Simulation summary

Crystal & Symmetry & Case & Theory & Result \\
\hline
Mg5PdAl & P4/mmm & on the lattice of Mg5PdIn & rev-vdW-DF2 & DOS near E$_{F}$ (about ±0.2 eV) 0.329 states/eV per atom \\
orthorhombic Ge$_{7}$C & Amm2, no. 38 & -1.6% (001) biaxial strain & SOGGA & DOS near E$_{F}$ (about ±0.2 eV) 0.127 states/eV per atom; strain energy E$_{s}$ 4.422 meV atom⁻¹; average in-plane stress (σ$_{xx}$ + σ$_{yy}$)/2 (tensile > 0) -2.266 GPa \\
Nb2SnSe6 & P-3m1 & - & HSE06+D3(BJ) & DOS near E$_{F}$ (about ±0.2 eV) 0.400 states/eV per atom; Hill-averaged shear modulus G$_{H}$ 34.99 GPa; E$_{Hill}$ 85.78 GPa; elastic stiffness constant C$_{11}$ 145.8 GPa; elastic stiffness constant C$_{12}$ 38.54 GPa; elastic stiffness constant C$_{13}$ 18.15 GPa \\
SrMgZn & P4/nmm & - & HSE06 & DOS near E$_{F}$ (about ±0.2 eV) 0.507 states/eV per atom \\